DFT results

According to r2SCAN+rVV10, polar Pca2₁ Hf₀.₅Zr₀.₅O₂ with cation-site fractions of 3.12% Si and 3.12% Ce (stress-free, Hf₁₅Zr₁₅SiCeO₆₄ SQS supercell, one configuration) has a mean Born effective charge on Si atoms of 4.09 e, a mean Born effective charge on Hf atoms of 5.25 e, a mean Born effective charge on Zr atoms of 5.34 e, a mean Born effective charge on Ce atoms of 5.51 e and a mean Born effective charge on O atoms of -2.63 e.